With LAK on r²SCAN geometries, we obtain for an In atom (bonded to 6 O at 2.08 to 2.33 Å) in amorphous InGaZnO4 (cooled at 270 K/ps) (defect-free, quenched sample 6) (remark: such values missed their lab check, which had only other elements; a learned potential made the glass) a ¹¹⁵In NMR quadrupolar coupling parameter C_Q of 145 MHz.